DFT results

formula; symmetry; system; functional; remark; result
PtRh2Cd; Cmmm; -; vdW-DF2; without LO-TO splitting; highest-frequency Γ mode without LO–TO splitting 199 cm^-1
Sb3AsS2Se4; Cm, No. 8; -; BEEF-vdW; -; theoretical energy gap 0.56 eV
Ru-Ag-Cu compound Ru2AgCu3; Amm2, No. 38; P = 6 GPa; r2SCAN; -; wavenumber of the lowest-lying optical phonon at the Brillouin zone centre (negative if imaginary) 60.03 cm^-1
SnGeMnTe4; Cm, No. 8; -; PBEsol; -; bulk modulus 38 GPa
Sr-Ca-La-Ir compound Sr2CaLaIr; P4/mmm, No. 123; -; PBEsol; -; mean atomic volume 38.7 A^3/atom
ScIn4N5 (scandium indium nitride); I4/m, No. 87; -; RPA@r2SCAN; -; enthalpy of formation -0.30 eV atom⁻¹
Sr2CdO3 (strontium cadmium oxide); P-3m1, No. 164; -; PET-OMAD-S (machine-learned potential); -; bulk modulus 108 GPa
ScGaAlN3; I4mm; +1.5% biaxial strain in the (110) plane; PBE0; -; theoretical energy gap 2.77 eV